Calculated properties

Gd15TiSi8O40 (P1) | r²SCAN | bulk modulus 134 GPa
HfZr2C2 (C2/c) | r²SCAN | bulk modulus 170 GPa